Simulation summary

Q: What does Boltzmann equation in r2SCAN+rVV10 give for Be3GeP2Te2 (P-4m2) (temperature: 300)?
A: The average κ_lat (r2SCAN+vdW, 300 K) is 51.8 W m⁻¹ K⁻¹, the minimum over directions of the lattice thermal conductivity κl at room temperature from r2SCAN Boltzmann transport is 29.34 W m⁻¹ K⁻¹, the lattice thermal conductivity anisotropy ratio κ_max/κ_min at room temperature (BTE, r2SCAN) is 2.15, the average frequency-normalised phonon linewidth at room temperature (Boltzmann transport, r2SCAN) is 0.23 % and the proportion of κL due to wave-like phonon tunnelling at room temperature (Boltzmann equation, r2SCAN) is 0.14 %.

Task: estimate the Boltzmann equation in r2SCAN+rVV10 result for OsBeSi (I4mm) (temperature: 300).
Answer: average κ_lat (r2SCAN+vdW, 300 K) 31.4 W m⁻¹ K⁻¹, minimum over directions of the lattice thermal conductivity κl at room temperature from r2SCAN Boltzmann transport 30.85 W m⁻¹ K⁻¹, lattice thermal conductivity anisotropy ratio κ_max/κ_min at room temperature (BTE, r2SCAN) 1.03, average frequency-normalised phonon linewidth at room temperature (Boltzmann transport, r2SCAN) 0.65 % and proportion of κL due to wave-like phonon tunnelling at room temperature (Boltzmann equation, r2SCAN) 0.15 %

Task: estimate the Boltzmann equation in r2SCAN+rVV10 result for Zn2InPS2 (Imm2) (temperature: 300).
Answer: average κ_lat (r2SCAN+vdW, 300 K) 21.7 W m⁻¹ K⁻¹, minimum over directions of the lattice thermal conductivity κl at room temperature from r2SCAN Boltzmann transport 20.56 W m⁻¹ K⁻¹, lattice thermal conductivity anisotropy ratio κ_max/κ_min at room temperature (BTE, r2SCAN) 1.11, average frequency-normalised phonon linewidth at room temperature (Boltzmann transport, r2SCAN) 1.60 % and proportion of κL due to wave-like phonon tunnelling at room temperature (Boltzmann equation, r2SCAN) 0.00 %

Task: estimate the Boltzmann equation in r2SCAN+rVV10 result for CdInGaSnP4 (I-4) (temperature: 300).
Answer: average κ_lat (r2SCAN+vdW, 300 K) 25.1 W m⁻¹ K⁻¹, minimum over directions of the lattice thermal conductivity κl at room temperature from r2SCAN Boltzmann transport 23.46 W m⁻¹ K⁻¹, lattice thermal conductivity anisotropy ratio κ_max/κ_min at room temperature (BTE, r2SCAN) 1.11, average frequency-normalised phonon linewidth at room temperature (Boltzmann transport, r2SCAN) 0.35 % and proportion of κL due to wave-like phonon tunnelling at room temperature (Boltzmann equation, r2SCAN) 0.18 %

Q: What does Boltzmann equation in r2SCAN+rVV10 give for Al4SnGeSb4 (R3m) (temperature: 300)?
A: The average κ_lat (r2SCAN+vdW, 300 K) is 34.1 W m⁻¹ K⁻¹, the minimum over directions of the lattice thermal conductivity κl at room temperature from r2SCAN Boltzmann transport is 25.80 W m⁻¹ K⁻¹, the lattice thermal conductivity anisotropy ratio κ_max/κ_min at room temperature (BTE, r2SCAN) is 1.48, the average frequency-normalised phonon linewidth at room temperature (Boltzmann transport, r2SCAN) is 0.29 % and the proportion of κL due to wave-like phonon tunnelling at room temperature (Boltzmann equation, r2SCAN) is 0.35 %.

Task: estimate the Boltzmann equation in r2SCAN+rVV10 result for Ba2Ge4Te3Se7 (R32) (temperature: 300).
Answer: average κ_lat (r2SCAN+vdW, 300 K) 0.23 W m⁻¹ K⁻¹, minimum over directions of the lattice thermal conductivity κl at room temperature from r2SCAN Boltzmann transport 0.22 W m⁻¹ K⁻¹, lattice thermal conductivity anisotropy ratio κ_max/κ_min at room temperature (BTE, r2SCAN) 1.08, average frequency-normalised phonon linewidth at room temperature (Boltzmann transport, r2SCAN) 6.46 % and proportion of κL due to wave-like phonon tunnelling at room temperature (Boltzmann equation, r2SCAN) 59.61 %

Task: estimate the Boltzmann equation in r2SCAN+rVV10 result for PbGe4Si3 (I-42m) (temperature: 300).
Answer: average κ_lat (r2SCAN+vdW, 300 K) 22.3 W m⁻¹ K⁻¹, minimum over directions of the lattice thermal conductivity κl at room temperature from r2SCAN Boltzmann transport 17.74 W m⁻¹ K⁻¹, lattice thermal conductivity anisotropy ratio κ_max/κ_min at room temperature (BTE, r2SCAN) 1.38, average frequency-normalised phonon linewidth at room temperature (Boltzmann transport, r2SCAN) 0.31 % and proportion of κL due to wave-like phonon tunnelling at room temperature (Boltzmann equation, r2SCAN) 0.44 %

Q: What does Boltzmann equation in r2SCAN+rVV10 give for potassium pentavanadate (P-1) (temperature: 300)?
A: The average κ_lat (r2SCAN+vdW, 300 K) is 0.82 W m⁻¹ K⁻¹, the minimum over directions of the lattice thermal conductivity κl at room temperature from r2SCAN Boltzmann transport is 0.61 W m⁻¹ K⁻¹, the lattice thermal conductivity anisotropy ratio κ_max/κ_min at room temperature (BTE, r2SCAN) is 1.64, the average frequency-normalised phonon linewidth at room temperature (Boltzmann transport, r2SCAN) is 4.85 % and the proportion of κL due to wave-like phonon tunnelling at room temperature (Boltzmann equation, r2SCAN) is 35.67 %.

Q: What does Boltzmann equation in r2SCAN+rVV10 give for LiTmMgS3 (Imm2) (temperature: 300)?
A: The average κ_lat (r2SCAN+vdW, 300 K) is 3.8 W m⁻¹ K⁻¹, the minimum over directions of the lattice thermal conductivity κl at room temperature from r2SCAN Boltzmann transport is 2.13 W m⁻¹ K⁻¹, the lattice thermal conductivity anisotropy ratio κ_max/κ_min at room temperature (BTE, r2SCAN) is 2.19, the average frequency-normalised phonon linewidth at room temperature (Boltzmann transport, r2SCAN) is 4.33 % and the proportion of κL due to wave-like phonon tunnelling at room temperature (Boltzmann equation, r2SCAN) is 6.32 %.

Task: estimate the Boltzmann equation in r2SCAN+rVV10 result for InSnSiAs (R3m) (temperature: 300).
Answer: average κ_lat (r2SCAN+vdW, 300 K) 29.4 W m⁻¹ K⁻¹, minimum over directions of the lattice thermal conductivity κl at room temperature from r2SCAN Boltzmann transport 28.85 W m⁻¹ K⁻¹, lattice thermal conductivity anisotropy ratio κ_max/κ_min at room temperature (BTE, r2SCAN) 1.03, average frequency-normalised phonon linewidth at room temperature (Boltzmann transport, r2SCAN) 0.60 % and proportion of κL due to wave-like phonon tunnelling at room temperature (Boltzmann equation, r2SCAN) 0.00 %

Q: What does Boltzmann equation in r2SCAN+rVV10 give for ZnCo2S3 (I-4m2) (temperature: 300) (remark: without scattering by spins)?
A: The average κ_lat (r2SCAN+vdW, 300 K) is 37.4 W m⁻¹ K⁻¹, the minimum over directions of the lattice thermal conductivity κl at room temperature from r2SCAN Boltzmann transport is 29.41 W m⁻¹ K⁻¹ and the lattice thermal conductivity anisotropy ratio κ_max/κ_min at room temperature (BTE, r2SCAN) is 1.41.

Task: estimate the Boltzmann equation in r2SCAN+rVV10 result for Zn2InPSe2 (Imm2) (temperature: 300).
Answer: average κ_lat (r2SCAN+vdW, 300 K) 12.0 W m⁻¹ K⁻¹, minimum over directions of the lattice thermal conductivity κl at room temperature from r2SCAN Boltzmann transport 8.33 W m⁻¹ K⁻¹, lattice thermal conductivity anisotropy ratio κ_max/κ_min at room temperature (BTE, r2SCAN) 1.75, average frequency-normalised phonon linewidth at room temperature (Boltzmann transport, r2SCAN) 0.94 % and proportion of κL due to wave-like phonon tunnelling at room temperature (Boltzmann equation, r2SCAN) 0.62 %

Q: What does Boltzmann equation in r2SCAN+rVV10 give for CdIn2SnP4 (I-4) (temperature: 300)?
A: The average κ_lat (r2SCAN+vdW, 300 K) is 25.0 W m⁻¹ K⁻¹, the minimum over directions of the lattice thermal conductivity κl at room temperature from r2SCAN Boltzmann transport is 24.00 W m⁻¹ K⁻¹, the lattice thermal conductivity anisotropy ratio κ_max/κ_min at room temperature (BTE, r2SCAN) is 1.06, the average frequency-normalised phonon linewidth at room temperature (Boltzmann transport, r2SCAN) is 0.33 % and the proportion of κL due to wave-like phonon tunnelling at room temperature (Boltzmann equation, r2SCAN) is 0.37 %.

Q: What does Boltzmann equation in r2SCAN+rVV10 give for ZrCl2 (P63/mmc) (temperature: 300)?
A: The average κ_lat (r2SCAN+vdW, 300 K) is 24.5 W m⁻¹ K⁻¹, the minimum over directions of the lattice thermal conductivity κl at room temperature from r2SCAN Boltzmann transport is 1.30 W m⁻¹ K⁻¹, the lattice thermal conductivity anisotropy ratio κ_max/κ_min at room temperature (BTE, r2SCAN) is 27.82, the average frequency-normalised phonon linewidth at room temperature (Boltzmann transport, r2SCAN) is 0.40 % and the proportion of κL due to wave-like phonon tunnelling at room temperature (Boltzmann equation, r2SCAN) is 0.00 %.

Q: What does Boltzmann equation in r2SCAN+rVV10 give for ordered Hg0.5Zn0.5Se (I-42d) (temperature: 300)?
A: The average κ_lat (r2SCAN+vdW, 300 K) is 0.87 W m⁻¹ K⁻¹, the minimum over directions of the lattice thermal conductivity κl at room temperature from r2SCAN Boltzmann transport is 0.84 W m⁻¹ K⁻¹, the lattice thermal conductivity anisotropy ratio κ_max/κ_min at room temperature (BTE, r2SCAN) is 1.11, the average frequency-normalised phonon linewidth at room temperature (Boltzmann transport, r2SCAN) is 4.81 % and the proportion of κL due to wave-like phonon tunnelling at room temperature (Boltzmann equation, r2SCAN) is 12.80 %.

Q: What does Boltzmann equation in r2SCAN+rVV10 give for LiGaGe2P4 (I-42m) (temperature: 300)?
A: The average κ_lat (r2SCAN+vdW, 300 K) is 31.0 W m⁻¹ K⁻¹, the minimum over directions of the lattice thermal conductivity κl at room temperature from r2SCAN Boltzmann transport is 28.29 W m⁻¹ K⁻¹, the lattice thermal conductivity anisotropy ratio κ_max/κ_min at room temperature (BTE, r2SCAN) is 1.14, the average frequency-normalised phonon linewidth at room temperature (Boltzmann transport, r2SCAN) is 0.54 % and the proportion of κL due to wave-like phonon tunnelling at room temperature (Boltzmann equation, r2SCAN) is 0.29 %.

Q: What does Boltzmann equation in r2SCAN+rVV10 give for BaIn2Te4 (Cccm) (temperature: 300)?
A: The average κ_lat (r2SCAN+vdW, 300 K) is 1.46 W m⁻¹ K⁻¹, the minimum over directions of the lattice thermal conductivity κl at room temperature from r2SCAN Boltzmann transport is 1.15 W m⁻¹ K⁻¹, the lattice thermal conductivity anisotropy ratio κ_max/κ_min at room temperature (BTE, r2SCAN) is 1.73, the average frequency-normalised phonon linewidth at room temperature (Boltzmann transport, r2SCAN) is 1.70 % and the proportion of κL due to wave-like phonon tunnelling at room temperature (Boltzmann equation, r2SCAN) is 5.00 %.

Q: What does Boltzmann equation in r2SCAN+rVV10 give for Al2VS4 (P-3m1) (temperature: 300) (remark: without scattering by spins)?
A: The average κ_lat (r2SCAN+vdW, 300 K) is 22.3 W m⁻¹ K⁻¹, the minimum over directions of the lattice thermal conductivity κl at room temperature from r2SCAN Boltzmann transport is 2.39 W m⁻¹ K⁻¹ and the lattice thermal conductivity anisotropy ratio κ_max/κ_min at room temperature (BTE, r2SCAN) is 13.50.

Q: What does Boltzmann equation in r2SCAN+rVV10 give for sulvanite Cu3VS4 (temperature: 300)?
A: The average κ_lat (r2SCAN+vdW, 300 K) is 10.7 W m⁻¹ K⁻¹, the minimum over directions of the lattice thermal conductivity κl at room temperature from r2SCAN Boltzmann transport is 10.75 W m⁻¹ K⁻¹, the lattice thermal conductivity anisotropy ratio κ_max/κ_min at room temperature (BTE, r2SCAN) is 1.00, the average frequency-normalised phonon linewidth at room temperature (Boltzmann transport, r2SCAN) is 1.40 % and the proportion of κL due to wave-like phonon tunnelling at room temperature (Boltzmann equation, r2SCAN) is 1.00 %.

Task: estimate the Boltzmann equation in r2SCAN+rVV10 result for Cs2Ag2Cu2TaVTe8 (P21) (temperature: 300).
Answer: average κ_lat (r2SCAN+vdW, 300 K) 0.37 W m⁻¹ K⁻¹, minimum over directions of the lattice thermal conductivity κl at room temperature from r2SCAN Boltzmann transport 0.23 W m⁻¹ K⁻¹, lattice thermal conductivity anisotropy ratio κ_max/κ_min at room temperature (BTE, r2SCAN) 1.93, average frequency-normalised phonon linewidth at room temperature (Boltzmann transport, r2SCAN) 2.86 % and proportion of κL due to wave-like phonon tunnelling at room temperature (Boltzmann equation, r2SCAN) 22.73 %

Q: What does Boltzmann equation in r2SCAN+rVV10 give for ZnInGaSnP4 (I-4) (temperature: 300)?
A: The average κ_lat (r2SCAN+vdW, 300 K) is 39.6 W m⁻¹ K⁻¹, the minimum over directions of the lattice thermal conductivity κl at room temperature from r2SCAN Boltzmann transport is 37.48 W m⁻¹ K⁻¹, the lattice thermal conductivity anisotropy ratio κ_max/κ_min at room temperature (BTE, r2SCAN) is 1.08, the average frequency-normalised phonon linewidth at room temperature (Boltzmann transport, r2SCAN) is 0.34 % and the proportion of κL due to wave-like phonon tunnelling at room temperature (Boltzmann equation, r2SCAN) is 0.16 %.

Task: estimate the Boltzmann equation in r2SCAN+rVV10 result for W2TeS3 (Pm) (temperature: 300).
Answer: average κ_lat (r2SCAN+vdW, 300 K) 34.75 W m⁻¹ K⁻¹, minimum over directions of the lattice thermal conductivity κl at room temperature from r2SCAN Boltzmann transport 2.45 W m⁻¹ K⁻¹, lattice thermal conductivity anisotropy ratio κ_max/κ_min at room temperature (BTE, r2SCAN) 24.03, average frequency-normalised phonon linewidth at room temperature (Boltzmann transport, r2SCAN) 0.18 % and proportion of κL due to wave-like phonon tunnelling at room temperature (Boltzmann equation, r2SCAN) 0.07 %

Task: estimate the Boltzmann equation in r2SCAN+rVV10 result for TlTaW2Se6 (P-62m) (temperature: 300).
Answer: average κ_lat (r2SCAN+vdW, 300 K) 5.22 W m⁻¹ K⁻¹, minimum over directions of the lattice thermal conductivity κl at room temperature from r2SCAN Boltzmann transport 0.68 W m⁻¹ K⁻¹, lattice thermal conductivity anisotropy ratio κ_max/κ_min at room temperature (BTE, r2SCAN) 10.93, average frequency-normalised phonon linewidth at room temperature (Boltzmann transport, r2SCAN) 0.70 % and proportion of κL due to wave-like phonon tunnelling at room temperature (Boltzmann equation, r2SCAN) 1.45 %

Task: estimate the Boltzmann equation in r2SCAN+rVV10 result for KBaP (Pnma) (temperature: 300).
Answer: average κ_lat (r2SCAN+vdW, 300 K) 1.15 W m⁻¹ K⁻¹, minimum over directions of the lattice thermal conductivity κl at room temperature from r2SCAN Boltzmann transport 1.13 W m⁻¹ K⁻¹, lattice thermal conductivity anisotropy ratio κ_max/κ_min at room temperature (BTE, r2SCAN) 1.03, average frequency-normalised phonon linewidth at room temperature (Boltzmann transport, r2SCAN) 3.72 % and proportion of κL due to wave-like phonon tunnelling at room temperature (Boltzmann equation, r2SCAN) 12.25 %